compound, space group, theory, remark, excess enthalpy over a mechanical mixture of Pbam Cd2SnO4 and Pbam Zn2SnO4 [meV/atom]
Sn2Cd3ZnO8, Pm, PBEsol, doubtful: the cell and its end members may not have kept one structure, 27.47